| Formula | Symmetry | Functional | B0 [GPa] |
|---|---|---|---|
| In3AlN4 | P3m1 | r2SCAN meta-GGA | 153 |